| compound | space group | case | functional | remark | result |
|---|---|---|---|---|---|
| gas-phase dissociative ionization e⁻ + W(NtBu)2 → W(NtBu)⁺ + NtBu + 2 e⁻ | - | - | PBE0-D3(BJ)//ωB97X-D3(BJ) | not checked against measurements | thermochemical threshold at 0 K 11.68 eV |
| amorphous Ga-Zn oxide (Ga:Zn = 1:2) | - | O atom (bonded to 1 Ga and 3 Zn; 3.12 Å from the defect) at interstitial H (charge +1; as a hydroxyl; nearest metals Zn at 2.5 Å, Zn at 2.7 Å, Zn at 2.8 Å, Ga at 2.8 Å and Ga at 3.1 Å) | r²SCAN | such values missed their lab check; a learned potential made the glass; includes a lasting rearrangement of the glass | electric quadrupole coupling constant C_Q of the O-17 nucleus -3.33 MHz; asymmetry η_Q of the quadrupole coupling tensor 0.34 |
| model native oxide of W: a-WO3, 4.1 OH nm⁻² | - | reaction O-H* + Ru(EtCp)(NC4H4) → O-Ru(EtCp)* + pyrrole (Ru(EtCp)(NC4H4) = (ethylcyclopentadienyl)(pyrrolyl)ruthenium), 1.46 nm² surface unit cell, gas-phase pressure of 10 Pa | transition-state theory on r2SCAN+rVV10 | this method missed its lab check on sticking probabilities; one patch of a glass that a learned potential made | log₁₀ of the net reaction rate per surface site (s⁻¹) at 150 °C, side reactions ignored 3.7; log₁₀ of the net reaction rate per surface site (s⁻¹) at 250 °C, side reactions ignored 4.1; log₁₀ of the net reaction rate per surface site (s⁻¹) at 350 °C, side reactions ignored 4.0; log₁₀ of the net reaction rate per surface site (s⁻¹) at 450 °C, side reactions ignored 3.8 |
| gas-phase dissociative electron attachment e⁻ + ZrCl2(OMe)2 → ZrCl2(OMe) + OCH3⁻ | - | - | B2GP-PLYP-D3(BJ)//ωB97X-D3(BJ) | not checked against measurements | thermochemical threshold at 0 K 3.53 eV |
| amorphous Al2O3 between W(110) electrodes with 6.2 more O per nm² | - | Al atom (bonded to 4 O at 1.75 to 1.78 Å; 3.0 Å into the amorphous Al2O3 from the electrode's outer plane) in a stack | LAK ΔSCF on r2SCAN geometries | atoms' shifts narrowly missed their lab check; one small model of the interface; the stack has a lower, rebuilt form; the shift's zero is unsure by a few tenths of an eV; the frozen core made Al's shifts 12% off in test molecules | Al 2p core-level shift with respect to the mean binding energy in a-Al2O3 3–5.5 Å from the metal -0.05 eV |
| clean Cu(100) surface | - | C atom (bonded to 3 H and C) of intact adsorbed EtOH, adsorbed at an areal density of 0.99/nm² | r2SCAN ΔSCF on r2SCAN+rVV10 geometries | not checked against measurements; the hole is probably overscreened in this small cell | core-level C 1s binding-energy shift (relative to C bonded to 3 H and C in gaseous EtOH, after adding the adsorbate-free surface's work function) -1.11 eV; final-state (screening) part of the C 1s shift (relative to C bonded to 3 H and C in gaseous EtOH, after adding the adsorbate-free surface's work function) -2.20 eV |
| bare Mo(110) versus methylated amorphous SiO2 (SiOCH model) with 2.8 Si-CH3 per nm² and 1.4 OH per nm² | - | initial uptake of MoCl5 after the inhibitor ethanol (100 Pa; a layer with a one-molecule gap in each cell wherever it stays), precursor supplied at 10 Pa | transition-state theory on optB88-vdW//r2SCAN+rVV10 (no better than guessing on published processes) | r2SCAN+rVV10 missed its lab check on sticking probabilities; first steps on ideal surfaces, not a film's selectivity; one patch of a glass that a learned potential made; the slab may have a lower form; this approach missed its lab check on selectivity; uptake on Mo(110) is rough; uptake on SiOCH is rough | log10 of the uptake rate ratio of Mo(110) to SiOCH at 250 °C 2.3; log10 of the uptake rate ratio of Mo(110) to SiOCH at 400 °C 2.9; log10 of the uptake rate ratio of Mo(110) to SiOCH at 550 °C 3.2 |
| SiH2Cl2 + Si2H6 → SiH3SiH2Cl + SiH3Cl (silylation, gas phase) | - | - | ωB97X-D3(BJ) | - | molar reaction entropy Δ_rS at T = 298 K and p = 1 bar 11.5 J/(mol K); zero-point vibrational energy contribution to the heat of reaction 0.6 kJ/mol |
| clean TiN(100) | - | Cl atom (bonded to Si, and to Ti of the surface; one of 2 alike) of intact adsorbed SiH2Cl2, adsorbed at an areal density of 0.86/nm² | r2SCAN+rVV10 | at best metastable, as a reacted form is lower | length of the Cl–Si bond 2.22 Å; d(Cl–Ti_surf) 2.64 Å; perpendicular height above the outermost heavy atom of the adsorbate-free substrate 2.5 Å |
| ZrO2:Al (Pca2₁, 6.25% cation-site substitution, 1.56% of O sites vacant for charge balance) | - | biaxially strained (0%) (001) film, one Zr30Al2O63 special quasi-random supercell, monodomain state, direction 1 the long axis and direction 3 the polar axis, with P measured from fluorite | r²SCAN | not checked against measurements | piezoelectric coefficient e33 -1.01 C m⁻²; piezoelectric coefficient e31 -1.18 C m⁻²; piezoelectric coefficient e32 -1.82 C m⁻²; piezoelectric coefficient e15 -0.16 C m⁻²; piezoelectric coefficient e24 1.10 C m⁻² |
| amorphous In-Ga-Zn-O (In:Ga:Zn = 1:1:4) | - | In atom (neighbours O at 2.08, 2.11, 2.12, 2.14 and 2.18 Å; nearest metal Zn at 3.01 Å; 4.72 Å from the defect) at an O vacancy (charge +1; the missing O was bonded to 4 Zn; nearest metals Zn at 1.9 Å, Zn at 1.9 Å, Zn at 2.7 Å, Zn at 2.7 Å and Zn at 3.4 Å) | HSE06 on r2SCAN geometries | not checked against measurements; a learned potential made the glass; it may ionize in a larger cell; this method's Ga and In couplings were 30 to 70% too small in two measured radicals; the isotropic part lacks core polarization; this form is never the stable one in HSE06 | isotropic hyperfine constant A_iso of ¹¹⁵In 63.0 MHz; A_min(¹¹⁵In) (hyperfine principal value of smallest magnitude) 61.8 MHz; principal ¹¹⁵In hyperfine coupling constant of intermediate magnitude 63.0 MHz; strongest principal hyperfine coupling to the indium-115 nucleus 64.1 MHz |
| a-InZnO (In:Zn = 1:3) | - | O atom (bonded to 1 In and 3 Zn; 3.61 Å from the defect) (the higher in coupling of 2 such) at an O vacancy holding two H (charge +2; as one H on metal and a hydroxyl; the missing O was bonded to 1 In and 3 Zn; nearest metals Zn at 2.0 Å, Zn at 2.3 Å, Zn at 2.4 Å, In at 2.4 Å and Zn at 3.2 Å) | r²SCAN | such values missed their lab check; a learned potential made the glass; the sign means little, as η is near 1 | electric quadrupole coupling constant C_Q of the O-17 nucleus 1.14 MHz; asymmetry η_Q of the quadrupole coupling tensor 0.98 |
| La,Nb-codoped polar orthorhombic HfO2 (Pca2₁) with 6.25% La and 6.25% Nb on the cation sites | - | zero stress, single Hf28La2Nb2O64 SQS, single domain, axis 1 ∥ long axis, axis 3 ∥ P (fluorite reference) | HSE | not checked against measurements | stiffness matrix element C44 91 GPa; stiffness matrix element C55 78 GPa; stiffness matrix element C66 120 GPa |
| Te-substituted GaAs (F-43m, 3.12% Te occupancy on the As site, 6.9×10²⁰ cm⁻³) | - | neutral dopants arranged periodically, fixed undoped r2SCAN cell, without spin-orbit interaction | r²SCAN | not checked against measurements; the sampled k-points may miss some valleys | height of the Fermi level above the conduction band bottom in the undoped crystal with the same free-electron density and a uniform neutralising background 0.744 eV |
| Ga2O3 bulk | C2/m | etch reaction 1/2 Ga2O3(s) + 3 HCl(g) + PMe3(g) → GaCl3(PMe3)(g) + 1.5 H2O(g) | rev-vdW-DF2//r2SCAN+rVV10 | only r2SCAN+rVV10 has a lab check's verdict | net reaction energy per atom removed -1.68 eV |
| addition reaction WOCl4 + BH3 → WH(BH2O)Cl4 in the gas phase | - | - | CCSD(T)//ωB97X-D3(BJ) | not checked against measurements; its basis overbinds saddles with such heavy atoms, so the barrier is probably too low | enthalpy of the singlet transition state for step 2 of 2 relative to the separated reactants at 298 K -4.7 kJ/mol |